Simulation summary

Task: estimate the r²SCAN+rVV10 result for polar orthorhombic (Pca21) Hf0.75Zr0.25O2 with Gd on 12.5% of the cation sites and compensating vacancies on 3.12% of the O sites (stress-free, one quasi-random Hf21Zr7Gd4O62 cell).
Answer: mean Born effective charge on Gd atoms 4.01 e, mean Born effective charge on Hf atoms 5.15 e, mean Born effective charge on Zr atoms 5.28 e and mean Born effective charge on O atoms -2.60 e